First-principles data

Within LAK on r²SCAN geometries, an O atom (bonded to 1 In, 2 Ga and 1 Zn at 1.89 to 2.26 Å) in amorphous In-Ga-Zn oxide (In:Ga:Zn = 1:2:1) (defect-free, quenched sample 4) (remark: such values missed their lab check; a learned potential made the glass) is found to have an oxygen-17 quadrupolar coupling C_Q of 3.73 MHz.
Within HSE06 on r²SCAN geometries, an O atom (bonded to 1 In, 1 Ga and 1 Zn at 1.84 to 2.16 Å) in low-density amorphous InGaZnO₄ (5.53 g/cm³) (defect-free, quenched sample 1) (remark: such values missed their lab check; a learned potential made the glass) is found to have an oxygen-17 quadrupolar coupling C_Q of 4.77 MHz.